Calculated properties

Task: estimate the r²SCAN with half a core hole result for an O atom (neighbours Ga at 1.84 Å (which has 4 O), In at 2.07 Å (5 O), In at 2.15 Å (5 O)) in InGaZnO4 (amorphous, low density, 5.53 g/cm³) (defect-free quenched configuration #6, spectral broadening 1 eV, measured ZnO peak used as the energy calibration standard) (remark: such values missed their lab check; a learned potential made the glass).
Answer: onset of the O K-edge absorption (where the cross-section reaches 0.25 Mb) 531.57 eV, centroid of the O K-edge absorption (over 528 to 548 eV) 538.84 eV, peak energy of the O K-edge absorption (1st of 3 peaks) 536.2 eV, peak energy of the O K-edge absorption (2nd of 3 peaks) 538.8 eV and peak energy of the O K-edge absorption (3rd of 3 peaks) 547.1 eV